First-principles data

| Formula | Symmetry | Functional | Result |
|---|---|---|---|
| Ca4SnP | P4/mmm | LDA (VWN) | electronic density of states near the Fermi level (within about 0.4 eV) 0.418 states/eV per atom |
| LuAlTa2O8 | Cmmm | RS-DDH | calculated band gap 4.45 eV |
| GaBNP | Pmc21 | MACE-MPA-0 (machine-learned potential) | atomic volume 12.1 Å3/atom |
| ordered Sr0.5Ca1.5Li | P4mm | DFT-HSE06 | calculated band gap 0.00 eV |